r2SCAN gives RbS₂AtO₈ (space group C2/m, monoclinic) an electrons per atom (filled shells, Rb 4p) of 6.0, a band centre from the valence band top (filled shells, Rb 4p) of -8.09 eV, an electrons per atom (filled shells, S 3p) of 1.2, a band centre from the valence band top (filled shells, S 3p) of -6.24 eV, an electrons per atom (filled shells, At 6p) of 3.2 and a band centre from the valence band top (filled shells, At 6p) of -2.73 eV.